{"formula": "wurtzite ZnSe", "sg": "P63mc", "xc": "GGA-PBEsol", "lowest optical phonon at the zone centre (negative if imaginary) [cm⁻¹]": 54.65}
{"formula": "Sn2AsBr", "sg": "Amm2", "xc": "DFT-LDA", "lowest optical phonon at the zone centre (negative if imaginary) [cm⁻¹]": -64.16}
{"formula": "trigonal ordered In1.5Al1.5N2Sb", "sg": "P3m1", "xc": "PET-OMAD-S (machine-learned potential)", "lowest optical phonon at the zone centre (negative if imaginary) [cm⁻¹]": -30.89}
{"formula": "orthorhombic HfAlN", "sg": "Pmn21", "xc": "PET-OMAD-S (machine-learned potential)", "lowest optical phonon at the zone centre (negative if imaginary) [cm⁻¹]": 89.73}